| Crystal | Space group | Case | Method | Remark | Result |
|---|---|---|---|---|---|
| InGaNAs | Pmc21 | (110) surface, 16.4 Å film | r2SCAN+D4 | - | VBM depth below vacuum 5.28 eV |
| (001)-oriented cubic HfSeTe surface | F$\bar{4}$3m, no. 216 | film thickness 10.9 Å | DFT (PBEsol) | - | work function 5.10 eV |
| orthorhombic WNb$_5$C$_2$N$_4$ | Imm2, no. 44 | Ti on the Nb site (Ti$_\text{Nb}$) (site 1 of 3), 1 out of 10 | PET-MAD-S 1.6 (machine-learned potential) | - | substitution energy -0.87 eV |
| tetragonal diplatinum silicide | - | Mn on the Pt site (Mn$_\text{Pt}$), 1 out of 16 | DFT (PBEsol) | - | substitution energy 0.88 eV |
| cubic Zn$_4$TiZr | F$\bar{4}$3m, no. 216 | neutral Zr-site vacancy (V$_\text{Zr}$), 24-site supercell, all Δμ = 0 relative to the elemental phases | hybrid DFT (HSE06) | doubtful: it includes the strain energy of another functional's geometry | energy of formation 2.79 eV |
| (110)-oriented orthorhombic CuY$_2$Mg$_2$ surface | Ibam, no. 72 | film thickness 11.5 Å | DFT (LDA) | doubtful: it includes the strain energy of another functional's geometry | surface energy 0.99 J/m2 |
| (101)-oriented tetragonal Zn$_5$La$_4$Ca surface | P4/mmm, no. 123 | film thickness 10.8 Å | DFT (r2SCAN) | doubtful | density of states within about 0.2 eV of the Fermi energy 0.926 states/eV per atom |
| rhombohedral SnGa$_6$Pd$_8$Ge | R3, no. 146 | - | DFT (PBEsol) | - | density of states within about 0.4 eV of the Fermi energy 0.215 states/eV per atom; excess enthalpy over a mechanical mixture of R3 Pd$_4$Ga$_3$Ge and R3 Pd$_4$Ga$_3$Sn 0.971 meV per atom |
| Co2NiCu2 | R-3m | (10-11) surface, 8.5 Å film | DFT (r2SCAN) | - | density of states within about 0.2 eV of the Fermi energy 0.770 states/eV per atom; spin polarization near E$_F$ -63.53 %; maximum local spin moment 2.059 Bohr magnetons |
| GaAl2C | P63/mmc | - | DFT (r2SCAN) | - | calculated band gap E$_g$ 0.00 eV |
| orthorhombic NiPt$_4$Co$_2$Fe$_3$ | Pmm2, no. 25 | - | DFT (r2SCAN) | - | ΔE$_f$ -0.22 eV/atom |
| rhombohedral Nb$_2$Zr$_2$CN$_3$ | R3m, no. 160 | - | DFT (PBEsol) | - | ΔE$_f$ -1.39 eV/atom |
| CaRuIrSi2 | I-4m2 | (100) surface, 8.2 Å film | r2SCAN+SOC | - | surface energy 2.07 J/m2 |
| trigonal VTa$_5$C$_3$ | P3m1, no. 156 | neutral vanadium-on-Ta antisite defect (site 3 of 5), supercell size: 36 atoms | OFR2 | - | density of states within about 0.4 eV of the Fermi energy 0.355 states/eV per atom |
| monoclinic TiHfBr$_5$I | Cm, no. 8 | - | HSE12s | - | maximum local spin moment 1.575 Bohr magnetons |
| orthorhombic Au$_2$Hf$_8$SiGeC$_4$ | Imm2, no. 44 | - | r2SCAN+D3(BJ)-ATM | - | atomic volume 15.9 Å³/atom |